Calculated properties

compound; symmetry; theory; remark; result
L12 PdCu3; Pm-3m; BEEF-vdW; doubtful: it includes the strain energy of another functional's geometry; ΔE (vs. I4/mmm phase) -8.50 meV per atom
MoNi3 intermetallic; Pmmm; DFT (PBEsol); -; "ΔE (vs. I4/mmm phase) 63.54 meV per atom; isotropic Poisson ratio (VRH) 0.324; polycrystalline longitudinal elastic wave velocity v_l 6.251 km/s; polycrystalline transverse sound velocity 3.192 km/s; Debye temperature Θ_D from the average sound velocity 471.0 K"
BaMg2Sb2; P-3m1; HSE06 hybrid DFT; doubtful: it includes the strain energy of another functional's geometry; ΔE (vs. I4/mmm phase) -38.61 meV per atom
rubidium copper sulfide RbCuS; Cmcm; r2SCAN+D4; -; ΔE (vs. I4/mmm phase) -17.83 meV per atom